## silicon, Au on a lattice site (Au(Si)), charge 0, spin 1/2, about C1 symmetry, nucleus: Si with 4 Si at 2.35 to 2.36 Å, 3.81 Å from the atom with the most spin
PBEsol on HSE06 geometries results
remark: not the lowest state that a search found; the ground state is unsure; the isotropic part lacks core polarization
²⁹Si a_iso: -20.3 MHz
axial component b of the ²⁹Si hyperfine tensor (A∥ = a + 2b): -4.27 MHz

## 4H-SiC [P63mc], interstitial Ni, 4H polytype, charge +1, spin 1/2, about Cs symmetry, nucleus: Si with 4 C at 1.85 to 1.89 Å, 3.74 Å from the atom with the most spin
r2SCAN on HSE06 geometries results
remark: the isotropic part lacks core polarization
²⁹Si a_iso: 9.67 MHz
axial component b of the ²⁹Si hyperfine tensor (A∥ = a + 2b): 0.14 MHz

## β-Si3N4 [P63/m], Ge on N's site, charge -2, spin 1/2, on the N site with 3 Si at a mean 1.74 Å, about Cs symmetry, nucleus: Si with 4 N at 1.67 to 1.74 Å, 3.05 Å from the atom with the most spin, mean of 2 alike
HSE06 results
remark: this charge is never the stable one; the isotropic part lacks core polarization
²⁹Si a_iso: -111 MHz
axial component b of the ²⁹Si hyperfine tensor (A∥ = a + 2b): -5.94 MHz